DFT results

Within r²SCAN, Ag2InF5 (Pnma) is found to have an electrons per atom (filled shells, F 2p) of 5.6 and a band centre from the valence band top (filled shells, F 2p) of -3.94 eV.

Ca2Zn4SnGe3 (P-4m2) was studied in r²SCAN, where its electrons per atom (filled shells, Zn 3d) equals 10, its band centre from the Fermi level (filled shells, Zn 3d) equals -8.09 eV, its electrons per atom (filled shells, Sn 5s) equals 1.6, its band centre from the Fermi level (filled shells, Sn 5s) equals -7.76 eV, its electrons per atom (filled shells, Sn 5p) equals 3.4 and its band centre from the Fermi level (filled shells, Sn 5p) equals -3.66 eV.

Within r²SCAN, Pd₆Mg₅Sb (Cmmm, #65) is found to have a states at the Fermi level per eV per atom of its element (Pd 4d) of 0.22, a states at the Fermi level per eV per atom of its element (Sb 5s) of 0.088 and a states at the Fermi level per eV per atom of its element (Sb 5p) of 0.57.

Within r²SCAN+U, Mg₃Fe₃P₄O₁₆ (P1, #1) is found to have an elastic constant (C45) of -2.1 GPa, an elastic constant (C46) of -1.8 GPa and an elastic constant (C56) of -0.8 GPa.

TaVFe2 (P4/mmm) was studied in r²SCAN, where its nearest neighbours (V–Fe) equals 2.53 Å and its nearest neighbours (Ta–Fe) equals 2.67 Å.

Within r²SCAN+rVV10 shifted to the HSE06 gap, Na8Bi2Te (Immm) is found to have a theoretical onset above band gap of 0.31 eV, an onset of direct absorption at 10 per μm of 2.02 eV, a direct absorption at 589 nm of 12 per μm and an efficiency of an ideal solar cell 0.5 μm thick by direct absorption of 9.5 %.

Rh₂VScSb₂ (Pmn2₁, #31) was studied in r²SCAN, where its quadrupole coupling size (V) equals 1.50 MHz and its highest NQR line (V) equals 0.321 MHz.

NbZrO₄ (C2/m, #12) was studied in r²SCAN shifted to the HSE06 gap, where its theoretical onset above band gap equals 0.29 eV, its onset of direct absorption at 10 per μm equals 2.75 eV, its direct absorption at 589 nm equals 3.3 per μm and its efficiency of an ideal solar cell 0.5 μm thick by direct absorption equals 23.5 %.

Within r²SCAN, ScMnPd2 (P4/mmm) is found to have a reflectance (450 nm) of 41 %, a reflectance (550 nm) of 45 %, a reflectance (633 nm) of 48 % and a reflectance (650 nm) of 49 %.

Within r²SCAN, AmCu₆O₈Cl (Fm-3m, #225) is found to have a formation energy of -1.21 eV per atom.

Within r²SCAN, PtGeO₄ (Cmmm, #65) is found to have a formation energy of -1.18 eV per atom.

Within r²SCAN + SOC, PbTl₃K₃Br₈ (R-3m, #166) is found to have a valence spin splitting of 0.00 meV, a valence spin splitting coefficient α of 0.00 eV Å, a conduction spin splitting of 0.00 meV and a conduction spin splitting coefficient α of 0.00 eV Å.